Computed values

* reaction of adsorbed Ta(NH2)I4 with adsorbed H to form adsorbed Ta(NH2)I3 and HI on the N-terminated (10-11) surface of ε-TaN: harmonic transition-state theory on optB88-vdW//rev-vdW-DF2 (remark: the same calculation in rev-vdW-DF2 missed its lab check on barriers; close to its periodic image, so may depend on the cell's size; the barrier may be far too high, as the path may not begin at the reactant's lowest pose; no saddle, and the path may rise further) log10(kf/s⁻¹) at 200 °C, per site at unit coverages -21.9, log10(kf/s⁻¹) at 300 °C, per site at unit coverages -15.7, log10(kf/s⁻¹) at 400 °C, per site at unit coverages -11.4, log10 of the backward rate constant in site⁻¹ s⁻¹ at 300 °C and unit coverages -5.5
* the reaction AlHCl* → AlH* + Cl* on Ni(111): harmonic transition-state theory on optB88-vdW//rev-vdW-DF2 (remark: the same calculation in rev-vdW-DF2 missed its lab check on barriers) log10 of the rate constant of the forward reaction in s⁻¹ at 200 °C 11.2, log10 of the rate constant of the forward reaction in s⁻¹ at 300 °C 11.4, log10 of the rate constant of the forward reaction in s⁻¹ at 400 °C 11.5, log10 of the backward rate constant in site⁻¹ s⁻¹ at 300 °C and unit coverages 10.6
* reaction Cu(dmap)2* → Cu(CH3N(CH3)CH2CH(CH2)O)(dmap)* + H* on Al-terminated θ-CuAl2(001) precovered with 15.9 Al per nm², 1.83 nm² cell, dmap: 1-dimethylamino-2-propoxide: harmonic transition-state theory on rev-vdW-DF2 (remark: this method missed its lab check on clean surfaces' barriers; an adsorbed state may be short-lived; the surface itself rearranges; only an estimate, as no saddle converged; may be too fast, as any rise to the separated fragments isn't counted) log10 of the rate constant of the forward reaction in s⁻¹ at 200 °C -9.6, log10 of the rate constant of the forward reaction in s⁻¹ at 300 °C -6.0, log10 of the rate constant of the forward reaction in s⁻¹ at 400 °C -3.5
* reaction cyclo[C(CH3)(SiH)CHCHCHCH]* → (MeCp)* + SiH* on Sc/Si-terminated ScSi(010) (axes c < a < b): harmonic transition-state theory on r2SCAN+rVV10//rev-vdW-DF2 (remark: the same calculation in rev-vdW-DF2 missed its lab check on barriers; the program warned about an electronic state) log10 of the rate constant of the forward reaction in s⁻¹ at 200 °C 9.5, log10 of the rate constant of the forward reaction in s⁻¹ at 300 °C 10.0, log10 of the rate constant of the forward reaction in s⁻¹ at 400 °C 10.3, log10 of the backward rate constant in site⁻¹ s⁻¹ at 300 °C and unit coverages -5.3
* loss of one I atom from adsorbed SiI3N(CH3)2 to the surface, forming SiI2N(CH3)2* and I*, on Si-terminated Mo3Si(110): harmonic transition-state theory on rev-vdW-DF2 (remark: this method missed its lab check on barriers; an adsorbate has partly split; DFT didn't follow the whole path) log10 of the rate constant of the forward reaction in s⁻¹ at 200 °C 9.5, log10 of the rate constant of the forward reaction in s⁻¹ at 300 °C 10.3, log10 of the rate constant of the forward reaction in s⁻¹ at 400 °C 10.9
* the reaction SiF* → F* + Si* on Si-terminated NiSi2(111): harmonic transition-state theory on optB88-vdW//rev-vdW-DF2 (remark: the same calculation in rev-vdW-DF2 missed its lab check on barriers) log10 of the rate constant of the forward reaction in s⁻¹ at 200 °C 7.9, log10 of the rate constant of the forward reaction in s⁻¹ at 300 °C 8.7, log10 of the rate constant of the forward reaction in s⁻¹ at 400 °C 9.3, log10 of the backward rate constant in site⁻¹ s⁻¹ at 300 °C and unit coverages 3.3
* *CHOH → *HCO + *H on the N/Ti-terminated TiN(100) facet: harmonic transition-state theory on optB88-vdW//rev-vdW-DF2 (remark: the same calculation in rev-vdW-DF2 missed its lab check on barriers) log10 of the rate constant of the forward reaction in s⁻¹ at 200 °C 8.1, log10 of the rate constant of the forward reaction in s⁻¹ at 300 °C 8.9, log10 of the rate constant of the forward reaction in s⁻¹ at 400 °C 9.5, log10 of the backward rate constant in site⁻¹ s⁻¹ at 300 °C and unit coverages 6.0
* *CH3NHCCH2 → *CH2CNHCH2 + *H on the Co/Si-terminated CoSi(100) facet: harmonic transition-state theory on rev-vdW-DF2 (remark: this method missed its lab check on barriers) log10 of the rate constant of the forward reaction in s⁻¹ at 200 °C 3.9, log10 of the rate constant of the forward reaction in s⁻¹ at 300 °C 5.4, log10 of the rate constant of the forward reaction in s⁻¹ at 400 °C 6.5, log10 of the backward rate constant in site⁻¹ s⁻¹ at 300 °C and unit coverages 8.3